Calculated properties

* excess oxygen atom in a-Ta4N5, single cell, lowest-energy site, Ta neighbors at 1.96, 2.12 and 2.14 Å, no ZPE: r²SCAN (remark: not checked against measurements; a most stable site has a host atom moved to another place, and a lower one may have been missed; a learned potential made the glass) absorption energy per atom at the most stable site relative to triplet-state O2 gas -4.38 eV
* an extra Cl atom in amorphous MoN, in one cell, at the most stable site, with nearby atoms Mo 2.38, Mo 2.41, Mo 2.49, N 2.61, N 2.71 Å away, without zero-point energy: PBEsol on rescaled r2SCAN geometries (remark: not checked against measurements; the glass itself settled at a site, which makes this unsure; a most stable site has a host atom moved to another place, and a lower one may have been missed; a learned potential made the glass) dissolution energy per atom from gaseous Cl2 at the most stable site -0.98 eV
* an extra O atom in amorphous WN, mean over cells, without zero-point energy: r²SCAN (remark: not checked against measurements; the glass itself settled at a site, which makes this unsure; a learned potential made the glass) absorption energy per atom at the most stable site relative to triplet-state O2 gas -2.64 eV
* excess hydrogen atom in a-Ti35Al15N50, in one cell, at the most stable site, with nearby atoms Al 1.72, Al 1.87, Ti 2.24 Å away, without zero-point energy: PBEsol on rescaled r2SCAN geometries (remark: not checked against measurements; a learned potential made the glass) dissolution energy per atom from gaseous H2 at the most stable site -0.70 eV